We ran ωB97M-V//r2SCAN+rVV10 on SiH2(NHtBu)2 adsorbed on a free monolayer of WSe2 (non-dissociative adsorption, θ = 0.66 nm⁻²) (remark: not checked against measurements) and found that its adsorption energy (negative if bound) is -0.80 eV. We ran HISS on a Si dangling bond (backed by two C and one O) near the interface of SiO2 on 3C-SiC(001) (0.7 Å into the 3C-SiC from interface 1, total charge 0, reaction: Si• + H2 → Si-H + H) (remark: one path at one site in one model; the same calculation in HSE06 missed its lab check) and found that its forward barrier is 0.68 eV, its reverse barrier is 0.11 eV and its reaction energy (final less initial state) is 0.57 eV. When the homogeneous gas reaction in which RuH2(PF3)3 oxidatively adds CH3CH2I to afford RuH2(C2H5)I(PF3)3 is calculated with ωB97M-V//ωB97X-D3(BJ) (remark: this method missed its lab check on activation energies; backside and radical paths weren't searched), the activation enthalpy at 298 K (from separated reactants, singlet path) is 70.1 kJ/mol. We ran ωB97M-V/C-PCM//B3LYP-D4 on the oxidative attack of H2SO5 on the Si–Ge bond of the SiH(GeH3)(OH)–GeH3 cluster model of SiGe in water (3 extra explicit H2O, preassociated etchant at 1 mol/L, multistep oxidation) (remark: this method missed its lab check; probably too high, as this functional overestimates saddles with a long O-O bond; ωB97M-V's barriers for Ge and SiGe are far above those from measured etch rates) and found that its Gibbs energy barrier at 25 °C (largest rise from the reactants or any minimum reached first) is 103.8 kJ/mol and its log10 of the Eyring rate per bond in s⁻¹ (25 °C, 1 mol/L of preassociated etchant) is -5.4. We ran HISS on interstitial O near the interface of SiO2 on Si(110) (4.8 Å into the amorphous SiO2 from interface 1, bonded to 2 Si at charge 0, bonded to 2 Si at charge -2) (remark: one site in one model; the defect moves or rebonds away from this site; not converged with the cell's size; its depth differs with its charge; the same calculation in HSE06 missed its lab check) and found that its effective correlation energy U (charge -1) is -1.72 eV. We ran HSE06 on r2SCAN geometries on α-Ga2O3 (R-3c) with Al on 6.25% of the Ga sites (2.6×10²¹ cm⁻³) (periodic array of neutral dopants, at the undoped r2SCAN lattice, no spin-orbit coupling) (remark: this method missed its lab check) and found that its calculated change in the band gap on doping (between the host-like band edges) is 0.059 eV. We ran PBEsol ΔSCF on r2SCAN+rVV10 geometries on a surface Ru atom (bonded to 9 Ru, and to O of the adsorbate; 0.1 Å above the adsorbate-free surface's top heavy atom; one of 3 alike) beside intact adsorbed Ti(OiPr)4 on clean Ru(0001) (coverage = 0.63/nm2) (remark: its lab check passed, but had no case like this) and found that its core-level Ru 3d5/2 binding energy (from the Fermi level, calibrated to one measured line) is 279.85 eV and its core-level Ru 3d5/2 binding-energy shift (relative to the substrate's own line) is -0.14 eV. We ran r2SCAN ΔSCF on r2SCAN+rVV10 geometries on a surface N atom (bonded to 2 Al, and to Mo of the adsorbate; 0.2 Å above the adsorbate-free surface's top heavy atom) beside reacted MoF6 (split into F4Mo (on Al and N) and 2 × F (on Al)) on bare AlN (10-10) substrate (coverage = 1.08/nm2) (remark: its lab check passed, but had no case like this; other products may be lower; less sure, as electrons probably drifted into a level that the hole pulls down) and found that its core-level N 1s binding energy (from the vacuum level of the adsorbate-free surface, calibrated to one measured line) is 402.94 eV, its core-level N 1s binding-energy shift (relative to the substrate's own line) is 1.83 eV and its final-state (screening) part of the N 1s shift (relative to the substrate's own line) is -0.73 eV. When the gas-phase ligand exchange (hfac)Ir(CO)2 + HCOOH → Ir(HCOO)(CO)2 + hfacH (Hhfac: hexafluoroacetylacetone (enol), hfac: hexafluoroacetylacetonate) is calculated with ωB97M-V//ωB97X-D3(BJ) (remark: this method missed its lab check on transition metals' reaction enthalpies), the reaction enthalpy at 298 K is 52.3 kJ/mol, the Gibbs energy of reaction at 100 °C and 1 bar is 46.3 kJ/mol, the Gibbs energy of reaction at 200 °C and 1 bar is 44.1 kJ/mol, the Gibbs energy of reaction at 300 °C and 1 bar is 41.8 kJ/mol and the Gibbs energy of reaction at 400 °C and 1 bar is 39.4 kJ/mol. When the adsorbed product of the step O-H* + AlMe2Cl → O-AlMeCl* + CH4 on hydroxylated hexagonal La2O3(0001), with 10.0 OH per nm² (coverage 0.83 per nm²) is calculated with r2SCAN on r2SCAN+rVV10 geometries (remark: one of several forms of this termination; the surface is metastable, as it has a lower form; the product may have lower forms), the shift of the vacuum level by the adsorbate (relative to the adsorbate-free surface) is 0.78 eV. When oxygen vacancy near the interface of (0001)-oriented GaN with HfO2 (amorphous HfO2 on GaN(000-1) (N face), interface no. 2, 3.5 Å from the interface into the HfO2, site with 4 Hf nearest neighbours) is calculated with HISS (remark: one site in one model; includes a wider rearrangement of the stack; a nearby site is lower; a lower state of another sort isn't counted; not converged with the cell's size; a lower structure may be missing; the same calculation in HSE06 missed its lab check), the effective correlation energy U (charge +1) is -1.64 eV. When the reaction InCH3(g) → InCH3* (adsorption of a growth species) on clean InAs(001)-β2(2×4) (2.96 nm² cell) is calculated with HSE06-D3(BJ)//r2SCAN+rVV10 (remark: not checked against measurements), the adsorption energy (negative if bound) is -2.03 eV. When the etch step (*O)SiF3 + *Si-F → *O-*Si + SiF4(g), where the two that stay were already bonded before the step (SiF4 leaving, with a neighbour's F; once the site has reacted with 1 HF) on a-SiO2 with a surface fluorine concentration of 4.1 at./nm² (Si site, reactant r(Si-F) = 1.56, 1.57, 1.57 Å and r(Si-O) = 1.61 Å, rupture of the 1.61 Å bond, A_cell = 1.45 nm²) is calculated with RPBE//r2SCAN+rVV10 (remark: r2SCAN+rVV10 missed its lab check on barriers; one patch of a glass that a learned potential made; one site of one small amorphous model; the saddle covers only part of the step; the saddle may be that of another motion; the surface is metastable, as it has a lower form), the activation barrier is 2.66 eV and the overall barrier (largest rise from any state to a later one, desorption included) is 2.66 eV. We ran r2SCAN on an O atom (bonded to 1 In and 2 Zn; 3.71 Å from the defect) at an O vacancy holding one H (charge +1; as H on metal; the missing O was bonded to 4 Zn; nearest metals Zn at 1.9 Å, Zn at 1.9 Å, Zn at 2.1 Å, Zn at 2.6 Å and Zn at 3.2 Å) in amorphous indium zinc oxide with an atomic In:Zn ratio of 1:5 (remark: not checked against measurements; a learned potential made the glass; without the cell's charged background, about 0.2 eV higher per unit of positive charge; with the core hole its sign may differ) and found that its initial-state O 1s binding-energy shift (relative to its element's mean in the defect-free film) is -0.29 eV and its initial-state O 1s binding-energy shift (relative to the same atom without the defect) is 0.01 eV. When SiH3Cl(ads) → SiH2Cl(ads) + H(ads) on NbSi2(10-12) (Si termination, Cl precoverage 9.1 nm⁻²) (in-plane cell area 1.53 nm²) is calculated with harmonic transition-state theory on r2SCAN+rVV10//rev-vdW-DF2 (remark: the same calculation in rev-vdW-DF2 missed its lab check on clean surfaces' barriers; the surface itself rearranges; the layer rearranges into a lower form than its reference; an adsorbed state may be short-lived; the layer has a lower arrangement that the search missed; counts from the reactant's rearranged layer; the top may be too high, as its layer is in a higher form than the reactant's; the search may have missed a lower arrangement of the layer; may include a further rebuilding of the surface; the barrier may be far too high, as the top wasn't joined to the reactant; no saddle, as the path falls straight to the products), the log10 of the forward rate constant in s⁻¹ (200 °C) is 5.7, the log10 of the forward rate constant in s⁻¹ (300 °C) is 6.4 and the log10 of the forward rate constant in s⁻¹ (400 °C) is 6.9. When bare m-HfO2(001) with adsorbed H2O2 (non-dissociative adsorption, θ = 0.95 nm⁻²) is calculated with r2SCAN+rVV10 (remark: the surface is metastable, as it has a lower form; at best metastable, as a reacted form is lower in r2SCAN+rVV10; a bond of the surface opens), the adsorption energy (negative if bound) is -1.80 eV. When Ge on Ga's site next to interstitial N in wurtzite GaN (P63mc) (net spin 1 μB at charge +1 and 0 μB at charge 0) is calculated with r2SCAN + one-dimensional multiphonon theory with HSE06 coupling (remark: the carrier changes its orbital on the way; other routes probably dominate; such values missed their lab check badly, and real capture can be far faster), the direct multiphonon capture cross-section at 300 K (electron capture at charge +1) is 9.1e-17 cm². When a near-interface V_Si at Al2O3/4H-SiC(0001) (site bound to 4 C in 4H-SiC, 4.0 Å from interface 2, where its (000-1) carbon face meets Al2O3) is calculated with HISS (remark: one site in one model; a metastable level in HSE06; the defect moves or rebonds away from this site; the same calculation in HSE06 missed its lab check), the transition level above valence band of 4H-SiC (+2/+1) is 1.58 eV. When thermal ALD of CoSi2 on Co/Si-terminated CoSi2(110) from Co(EtCp)2, then SiH2I2 (doses: 10 Pa for 2 s then 100 Pa for 10 s, with 5 s purges) is calculated with a mean-field microkinetic model on r2SCAN+rVV10//rev-vdW-DF2 (worse than guessing on published processes) (remark: this model missed its lab check; growth from the precursor alone may be false; the model has no sink for the precursor's carbon, so any that stays limits growth; no growth of CoSi2, with solid SiC favoured; that may be false, as this functional puts deposition too far uphill), the net Co growth per cycle (100 °C) is 0.00 atoms/nm², the net Si growth per cycle (100 °C) is 0.010 atoms/nm², the net Co growth per cycle (200 °C) is 0.00 atoms/nm², the net Si growth per cycle (200 °C) is 0.00 atoms/nm², the net Co growth per cycle (300 °C) is 0.00 atoms/nm² and the net Si growth per cycle (300 °C) is 0.00 atoms/nm². When a palladium atom occupying a tantalum lattice site in tetragonal Ta4N3 (I4/mmm) (B1-derived structure with ordered vacancies, energetically preferred inequivalent site) is calculated with RPBE on r2SCAN geometries (remark: not checked against measurements), the solution energy (against bulk Pd and bulk Ta) is 1.57 eV. When CHCHCHCHCH adsorbed on Pt(111) is calculated with rev-vdW-DF2, the shortest bond from adsorbate C to surface Pt is 2.04 Å and the longest C-C bond length within the adsorbate is 1.48 Å. When interstitial Mn in Al7BN8 (Cm) (an ordered alloy, with the pure elements as reservoirs) is calculated with rev-vdW-DF2 with HSE06 band edges (remark: a lower state may be missing; not checked against measurements), the formation energy with Fermi level in mid gap is 3.03 eV and the most stable charge with Fermi level in mid gap is 1 e. We ran r2SCAN-D4//ωB97X-D3(BJ) on the vapor-phase conversion of IrF6 and GeH4 into IrHF5 and GeH3F by exchange of ligands (remark: not checked against measurements; strong spin-orbit coupling is left out) and found that its reaction enthalpy at 298 K is -46.7 kJ/mol. We ran r2SCAN on a palladium atom occupying a gallium lattice site in zincblende GaP (spin state with total moment 3 μB for defect charge 0 and 2 μB for defect charge -1) (remark: the spin is unsure; this method missed its lab check) and found that its transition level above valence band (0/-1) is 0.62 eV and its transition level below conduction band (0/-1) is 1.23 eV.